Q: What does HSE give for the Vac(La) defect in LaCuHf2N4 (Cmcm)?
A: The (−2/−3) thermodynamic transition level above the valence band edge is 0.56 eV and the (−2/−3) thermodynamic transition level below the conduction band edge is 0.44 eV.

Task: estimate the r²SCAN with HSE06 band edges result for the Vac(N) defect in ScAl7N8 (Cm) (Wyckoff position 2a (0.76, 0, 0.65)) (remark: further charges may be stable).
Answer: (+3/+2) thermodynamic transition level above the valence band edge 0.84 eV, (+3/+2) thermodynamic transition level below the conduction band edge 4.51 eV, (+2/+1) thermodynamic transition level above the valence band edge 1.49 eV, (+2/+1) thermodynamic transition level below the conduction band edge 3.86 eV, (+1/0) thermodynamic transition level above the valence band edge 3.65 eV and (+1/0) thermodynamic transition level below the conduction band edge 1.70 eV

Task: estimate the HSE result for the Vac(Zn) defect in CdZnSe2 (P3m1) (remark: further charges may be stable).
Answer: (+2/0) thermodynamic transition level above the valence band edge 0.25 eV, (+2/0) thermodynamic transition level below the conduction band edge 1.51 eV, (0/−2) thermodynamic transition level above the valence band edge 0.61 eV and (0/−2) thermodynamic transition level below the conduction band edge 1.15 eV

Task: estimate the HSE result for the (Si(Ga) + Vac(In)) complex in InGaZnO4 (P2/m) (ordered arrangement of the alloy atoms) (remark: Si_Ga–v_In can rearrange into a lower defect).
Answer: (−1/−2) thermodynamic transition level above the valence band edge 1.22 eV and (−1/−2) thermodynamic transition level below the conduction band edge 1.76 eV